trigonal Sn$_4$S$_7$Se in P3m1 by r²SCAN+D3(BJ) → unit-cell edge length a 3.680 Å, c-axis length 23.92 Å
hexagonal RbC$_8$ (rubidium graphite) in P6/mmm, (10$\bar{1}$0)-oriented surface, 8.5 Å thick film by PW91 → work function Φ 2.47 eV